When Mn9Fe2N8 [C2/m] is calculated with r2SCAN, the magnetic moment is 0.00 μ_B/atom.

We ran r2SCAN+rVV10 on monoclinic AgMnTe₃ [#15] and found that its magnetic moment is 0.76 μ_B/atom.

When monoclinic Ca₈MgZn₂ [#12] is calculated with r2SCAN, the magnetic moment is 0.01 μ_B/atom.

When tetragonal LuCoC [#131] is calculated with r2SCAN, the magnetic moment is 0.00 μ_B/atom.

We ran r2SCAN on SrAg(CO3)2 [C2/c] and found that its magnetic moment is 0.00 μ_B/atom.

We ran r2SCAN+U on trigonal Ba₃Fe₂NpO₉ [#164] and found that its magnetic moment is 0.00 μ_B/atom.

When monoclinic Li₃Ba₂US₆ [#12] is calculated with r2SCAN+rVV10, the magnetic moment is 0.00 μ_B/atom.

We ran r2SCAN on Fr3AmSb2O6 [P-3m1] and found that its magnetic moment is 0.50 μ_B/atom.